Simulation summary

| Compound | Space group | System | Theory | Result |
|---|---|---|---|---|
| LaOBr | - | (101)-oriented slab, about 14 Å thick, with Bi for the outermost La | HSE06 | computed minimum direct energy gap 3.489 eV |
| Hf4GeC2Bi (11-20) surface | P-6m2 | 6.7 Å film | AM05 | average DOS within approximately ±0.2 eV of the Fermi level 0.477 states/eV per atom |